formula & method & remark & ΔE$_{elec}$ of reaction [eV] & reaction free energy at 200 °C with each gas at 1 bar [eV] & reaction free energy at 300 °C with each gas at 1 bar [eV] & reaction free energy at 400 °C with each gas at 1 bar [eV] \\
\hline
reaction 1/2 [RuF5]2(g) + 5/2 N2H4(g) → Ru(s) + 5/2 NHNH(g) + 5 HF(g) & r²SCAN+rVV10//rev-vdW-DF2 & this method missed its lab check, putting depositions too far uphill & 0.86 & -2.61 & -3.25 & -3.88 \\
reaction MoOF4(g) + 19/9 CH3CH(CH3)OH(g) → Mo(s) + 2 CH3C(CH3)O(g) + 1/3 CO2(g) + 4/9 H2O(g) + 4 HF(g) & r²SCAN+rVV10//rev-vdW-DF2 & this method missed its lab check, putting depositions too far uphill & 3.47 & 0.64 & 0.10 & -0.44 \\